Simulation summary

LAK ΔSCF on r2SCAN geometries run on low-density amorphous structure of InGaZnO4 at 4.75 grams per cubic centimetre, Zn atom (neighbours O at 1.88, 1.89, 1.96 and 2.26 Å; nearest metal Ga at 2.83 Å; 3.77 Å from the defect) at interstitial H (charge +1; as a hydroxyl; nearest metals Ga at 2.2 Å, Zn at 2.3 Å, Zn at 2.4 Å, In at 3.1 Å and Ga at 3.1 Å) (remark: not checked against measurements; a learned potential made the glass; includes a lasting rearrangement of the glass; without the cell's charged background, about 0.2 eV higher per unit of positive charge) finished: core-level Zn 2p binding-energy shift (relative to its element's mean in the defect-free film) = 0.40 eV
ωB97M-V//ωB97X-D3(BJ) run on gaseous CH3CH2CH2CH2O (remark: not checked against measurements) finished: adiabatic ionization energy (the cation is rearranged) = 6.03 eV